DFT results

r2SCAN run on ZrVSe4 (0 1 0) (space group Pc, no. 7), 6.3 Å film finished: ionization potential (IP) = 5.66 eV
HSE06@PBE run on GaAlO3 (0001) (space group R-3, no. 148), 4.4 Å film finished: ionization potential (IP) = 7.20 eV
PBEsol+D3(BJ) run on CdZn2Se3 (0 1 0) (space group Imm2, no. 44), 12.5 Å film finished: ionization potential (IP) = 5.68 eV
LDA run on rutile SnO2 (1 0 0) (space group P4_2/mnm, no. 136), 11.9 Å film finished: ionization potential (IP) = 8.35 eV [experiment: SnO2 (P42/mnm): ionisation energy = 8.6 eV]
PBEsol run on Li2GaAlO4 (0 1 0) (space group C2/m, no. 12), 5.7 Å film finished: ionization potential (IP) = 6.18 eV
PBE0@PBE run on 4H-PbI2 (space group P63mc), sheet, 1 layer finished: ionization potential (IP) = 7.24 eV
PBE run on BaSrHf2O6 (space group I-42m), (100) surface, 5.8 Å film finished: ionization potential (IP) = 4.90 eV
PBEsol+D3 run on tetragonal CaC2 (1 1 0), 13.5 Å film finished: ionization potential (IP) = 4.94 eV
PW91 run on anhydrite-type NaO4Cl (0 0 1), 10.7 Å film finished: ionization potential (IP) = 7.34 eV
PBE run on α-quartz GeO2 (0001) (space group P3_121, no. 152), 13.4 Å film finished: ionization potential (IP) = 8.34 eV
PBE+D3(BJ) run on zinc-blende SiC (1 1 0), 9.3 Å film, hydrogen-capped finished: ionization potential (IP) = 5.11 eV
PBEsol run on HfO2 (space group P42/nmc), (100) surface, 8.9 Å film finished: ionization potential (IP) = 5.11 eV
HSE06@PBE run on MgHg2Te3 (space group I-4m2), (100) surface, 9.2 Å film finished: ionization potential (IP) = 5.60 eV
PBEsol run on HgGeBrCl5, sheet (remark: doubtful) finished: ionization potential (IP) = 7.15 eV
PBE run on CdSnS3 (11-20) (space group R-3, no. 148), 9.9 Å film finished: ionization potential (IP) = 6.41 eV
HSE03 run on InGaAlAs3, (10-10) slab, about 7 Å thick (on the ordered crystal's own axes), with P for the outermost As finished: ionization potential (IP) = 5.61 eV